## CsLaPbF6 in P31c, P3 order with 100% unlike pairs
TASK results
remark: doubtful
reciprocal of the direction-averaged inverse hole effective mass: 8.214 m_e

## C4H3N3 in Pc, +4.5% uniaxial strain along [001], other dimensions held
rVV10 results
me*: 3.50 m_e

## layered hexagonal MgMoN2
PBEsol0 results
calculated energy gap: 2.09 eV

## Hf3Sn in Pm-3n
PET-OMat-S (machine-learned potential) results
longitudinal wave velocity of the polycrystalline aggregate: 3.463 km/s
transverse elastic wave velocity in the polycrystal: 1.630 km/s
ΘD (elastic): 195.4 K